HSE06@PBE run on NaSi2N3 (110) (space group Cmc21), 4.8 Å slab finished: valence band maximum below the vacuum level = 5.09 eV
MS2 run on MoReS4 (space group Cm), sheet, 2 layers finished: E_vac − E_F = 4.53 eV